## Y6BS5 (C2/m)
r2SCAN results
real part of the dielectric function at 633 nm: -0.34
imaginary dielectric function ε2(633 nm): 5.6

## AuHfN (Pmmn)
r2SCAN results
real part of the dielectric function at 633 nm: -0.52
imaginary dielectric function ε2(633 nm): 5.6

## Ba3Pt4Sn4 (Immm)
r2SCAN results
real part of the dielectric function at 633 nm: -6.3
imaginary dielectric function ε2(633 nm): 12

## Ti6RuAl (C2/m)
r2SCAN results
real part of the dielectric function at 633 nm: 2.7
imaginary dielectric function ε2(633 nm): 27